CuTbGe [No. 186] | DFT (r2SCAN) | rigidity modulus: 51 GPa | tensile modulus: 129 GPa
La2CuInSe5 [Cmc21] | r²SCAN+rVV10 | rigidity modulus: 32 GPa | tensile modulus: 83 GPa
MgSc2Ge2 [No. 127] | DFT (r2SCAN) | rigidity modulus: 67.4 GPa | tensile modulus: 160 GPa
Ga6Ni4Co [No. 123] | DFT (r2SCAN) | rigidity modulus: 49 GPa | tensile modulus: 133 GPa
WTaNaS4 [No. 51] | DFT (r2SCAN) | rigidity modulus: 39.5 GPa | tensile modulus: 98 GPa
CoBO3 [No. 15] | DFT (r2SCAN) | rigidity modulus: 194 GPa | tensile modulus: 474 GPa
YbLiF4 [No. 88] | r²SCAN+rVV10 | rigidity modulus: 34 GPa | tensile modulus: 92 GPa
CsNiCl3 [P63/mmc] | r²SCAN+rVV10 | rigidity modulus: 12.6 GPa | tensile modulus: 31.9 GPa
MoNiP [P-62m] | DFT (r2SCAN) | rigidity modulus: 100.8 GPa | tensile modulus: 267 GPa
U2BaO7 [No. 141] | DFT (r2SCAN) | rigidity modulus: 41 GPa | tensile modulus: 106 GPa
CoHf6Sb2 [No. 189] | DFT (r2SCAN) | rigidity modulus: 78 GPa | tensile modulus: 196 GPa
AuGa2 [Fm-3m] | DFT (PBE) | rigidity modulus: 17 GPa | tensile modulus: 47 GPa
Ta2B [No. 140] | DFT (PBE) | rigidity modulus: 178.1 GPa | tensile modulus: 432 GPa
WInO4 [No. 2] | DFT (r2SCAN) | rigidity modulus: 77 GPa | tensile modulus: 204 GPa
Eu2NbMoN4 [Pmma] | DFT (PBE) | rigidity modulus: 122 GPa | tensile modulus: 305 GPa
Hg2RbF6 [No. 123] | DFT (r2SCAN) | rigidity modulus: 21 GPa | tensile modulus: 56 GPa